DFT results

With r²SCAN, we obtain for the Σ13(431)[-111] STGB in bcc Nb (remark: not checked against measurements) a Griffith work of fracture of the perfect crystal on the boundary planes of 4.78 J/m².

With r²SCAN, we obtain for the Σ7 (0001) twist grain boundary in hcp Zr (remark: not checked against measurements) a Griffith work of fracture of the perfect crystal on the boundary planes of 3.42 J/m².